Calculated properties

Within HSEsol, GaAl3BAs5 (R3m) is found to have an electron band mass of 0.14 m₀.